| compound | symmetry | method | remark | mixing enthalpy with respect to P21/m Ba2SiS4 and P21/m Ba2SnS4 [meV/atom] |
|---|---|---|---|---|
| Ba4SnSiS8 | Pm, monoclinic | r2SCAN+SOC | doubtful: the cell and its end members may not have kept one structure | 8.236 |